Calculated properties

CsRbCu2F6 (I422)
functional: PBEsol
K_0: 34 GPa

Hf₄C₂AsS (P-6m2)
functional: SevenNet-l3i5 (machine-learned potential)
K_0: 167 GPa

La₂Sc₂BiSb (I4mm)
functional: SevenNet-0 (machine-learned potential)
K_0: 57 GPa

TaNbC (Pmc2₁)
functional: HSE06
K_0: 267 GPa

Zn4SbPN6 (Cm)
functional: PBEsol
K_0: 163 GPa

La₄Y₆Pd₃Pt (P1)
functional: PET-OMat-S (machine-learned potential)
K_0: 45 GPa

MgPd₆Zn₅ (Cmmm)
functional: PBEsol
K_0: 155 GPa

Co₂PtPd (P4/mmm)
functional: PBEsol
K_0: 232 GPa